Computed values

SevenNet-l3i5 (machine-learned potential) gives CdCl₆Na₂Pb in R3, rhombohedral (+0.5% uniaxial strain along [1-100]) a strain energy per atom of 0.045 meV atom⁻¹ and a uniaxial normal stress (compression negative) of 0.102 GPa. DD-r2SCANH gives Na₅PS in P4/mmm, tetragonal a calculated bandgap of 1.95 eV. LDA gives Hf₃O₈Si in Immm, orthorhombic a mixing enthalpy with respect to P42/mnm SiO₂ and P42/mnm HfO₂ of 102.2 meV atom⁻¹. PBEsol predicts that CuGaMg₂Se₄ in I4̄2m, tetragonal (+0.8% uniaxial strain along [110]) has a strain energy per atom of 0.293 meV atom⁻¹ and a uniaxial normal stress (compression negative) of 0.493 GPa.